Within HSE06 on r²SCAN geometries, an O atom (bonded to 1 In, 1 Ga and 1 Zn; 2.51 Å from the defect) at interstitial H (charge +1; as a hydroxyl; nearest metals Zn at 2.4 Å, Ga at 2.6 Å, Ga at 2.6 Å, In at 3.1 Å and Zn at 3.2 Å) in InGaZnO4 in a low-density amorphous state at 5.53 g/cm³ (remark: such values missed their lab check; a learned potential made the glass) is found to have a ¹⁷O quadrupole coupling constant (C_Q) of -4.63 MHz.